Simulation summary

## non-crystalline In-Ga oxide of metal composition In:Ga = 1:5, hydroxyl's H at interstitial H (charge +1)
HSE06 on r²SCAN geometries results
remark: such values missed their lab check, which had only other elements; a learned potential made the glass; some sites include a lasting rearrangement of the glass
mean abs(C_Q) for ²H over the 9 sites whose O is coordinated to 1 In + 1 Ga: 0.208 MHz
mean abs(C_Q) for ²H over the 4 sites whose O is coordinated to 1 In + 2 Ga: 0.213 MHz